Calculated properties

Calculations on rhombohedral YZr₂Ni₉ (space group R3̄m, No. 166) with DFT (LDA) yield an electronic DOS in a window of about ±0.4 eV centered on the Fermi energy of 1.023 states/eV per atom.
With DFT-HSE06, we obtain for the (100) surface of Sr3SiO (space group Pnma) (7.1 Å film) a surface energy γ of 0.56 J m-2.
With HISS, we obtain for a sheet of CdClI (space group P21/m) (1 layer) an ionization potential (IP) of 7.46 eV.
With DFT-HSE06, we obtain for neutral antisite antimony on the gallium sublattice (Sb_Ga) (site 1 of 3) in monoclinic InGa₃Al₂Sb₆ (space group C2, No. 5) (36-atom cell, chemical potentials of the pure elements) (remark: doubtful: it includes the strain energy of another functional's geometry) a ΔEf of 2.05 eV.
With DFT-r2SCAN, we obtain for the (101) surface of Ba2La4As3N2 (space group I4/mmm) (4.8 Å film) a calculated bandgap of 0.00 eV.
With LAK, we obtain for neutral antisite silicon on the carbon sublattice (Si_C) in hexagonal Ti₄SiC₂Sb (space group P6̄m2, No. 187) (periodic cell with 32 atoms) an electronic DOS in a window of about ±0.4 eV centered on the Fermi energy of 0.466 states/eV per atom.
When undoped ZnSnO3 (R3c) is measured, the band gap is 3.4 eV. Calculations on a nickel-on-tin substitution (Ni_Sn) in LiNbO3-type ZnSnO₃ (space group R3c, No. 161) (1 of 8 replaced) with DFT-PBEsol yield a calculated largest energy gap near the Fermi level of 0.983 eV and a calculated energy gap between occupied and unoccupied states of 0.983 eV.
With PBEsol+DMFT, we obtain for the (11-20) surface of CrMo2CN2 (space group P-6m2) (5.6 Å film) a calculated bandgap of 0.00 eV.
With PET-MAD-S 1.6 (machine-learned potential), we obtain for orthorhombic ordered BeHg₀.₅Zn₀.₅Se₀.₅Te₁.₅ (space group Pmm2, No. 25) a B0 of 52 GPa.
Calculations on the neutral sulfur vacancy (V_S) in tetragonal USAs (space group P4/nmm, No. 129) (24-atom cell, chemical potentials of the pure elements) with DFT-PBEsol yield a ΔEf of 4.76 eV.
Calculations on orthorhombic CoNi₃Al₃ (space group Imm2, No. 44) with BLYP (remark: doubtful: it includes the strain energy of another functional's geometry) yield a formation energy of -0.35 eV/atom.
With DFT-HSE06, we obtain for monoclinic ordered Hf₀.₂₅Zr₀.₇₅Sb₀.₅P₀.₅ (space group Cm, No. 8) a calculated bandgap of 0.00 eV.
Calculations on orthorhombic HfCoSi₂ (space group Cmcm, No. 63) with DFT-PBEsol yield a Debye temperature from elastic constants of 369.2 K.
Calculations on a (001) film of ZrTaSi (about 7 Å thick (on the ordered crystal's own axes), with Nb for the outermost Zr) with DFT-HSE06 yield a calculated bandgap of 0.00 eV.
Calculations on Ag2CdSiSeTe3 (space group Cm) with DFT-PBEsol yield a formation energy of -0.16 eV/atom.
Calculations on Pd2Mn2PtNi2 (space group Amm2) with DFT-PBEsol (remark: not the ground state) yield a mean atomic volume of 13.2 Å³/atom.